First-principles data

Within r2SCAN+rVV10, the band of the umbrella of CH3 bonded to Si (3 modes per cell) at the reacting site after the step O-H* + SiMe3(NMe2) → O-SiMe3* + HNMe2 on α-cristobalite SiO2(101) with 4.9 single silanols per nm² (1.6 nm² cell) (remark: such values missed their lab check in r2SCAN+rVV10; the product may have lower forms) is found to have an intensity-weighted ⟨ν̃_harm⟩ of 1267 cm^-1 and a harmonic frequency ω of the deuterated analog (D for H) of 1008 cm^-1.